DFT results

Task: estimate the r2SCAN result for a (11-20) slab of GaInO3 [No. 161] (5.3 Å slab).
Answer: γ_surf 1.36 J/m^2

Q: What does PBE+D3(BJ) give for a freestanding sheet of ordered W0.5Mo0.5Se2 [No. 12] (N = 3 layers)?
A: The electron affinity is 3.94 eV.

Task: estimate the PBEsol result for a (110) slab of magnesium monoxide (8.8 Å slab) (remark: doubtful: it includes the strain energy of another functional's geometry).
Answer: γ_surf 2.34 J/m^2
As measured, MgO (Fm-3m) has a mean surface energy of 1.2 J/m² (approximate).

Q: What does revPBE give for PbSiGe2 [No. 156] (remark: doubtful)?
A: The N(E) within ~0.4 eV of EF is 0.123 states/eV per atom.

Q: What does PBE+D3(BJ) give for a freestanding sheet of Sb2SSeTe [No. 160] (N = 3 layers) (remark: doubtful)?
A: The electron affinity is 4.50 eV.

Q: What does PBEsol give for a (010) slab of PtNiGe2 [No. 14] (8.9 Å slab)?
A: The γ_surf is 1.31 J/m^2.

Task: estimate the WC result for Ta2NbMoC3 [No. 6].
Answer: N(E) within ~0.4 eV of EF 0.370 states/eV per atom

Task: estimate the PBE result for a (001) slab of elemental gallium-I (4.6 Å slab).
Answer: γ_surf 0.56 J/m^2
Experimentally, Ga (Cmce) has a mean surface energy of 0.77 J/m² (293 K).